Calculations on the (110) face of L12 ScRh₃ with r²SCAN yield a vacuum work function of 4.2 eV. Calculations on the (110) face of cubic La₃Sn (Pm3̄m, #221) with r²SCAN yield a surface energy σ of 0.9 J/m². With r2SCAN+rVV10, we obtain for CuGa5Te8 (P-42m) a B0 of 39 GPa. With r²SCAN, we obtain for the (100) face of NaCl-type ZrP a r2SCAN molecular adsorption energy of NH₃ of -0.88 eV.